Crystal, Symmetry, System, Theory, Formation energy [eV]
Y5Co5Ga, Cmcm, "neutral Y vacancy, Y-rich", r²SCAN, 2.38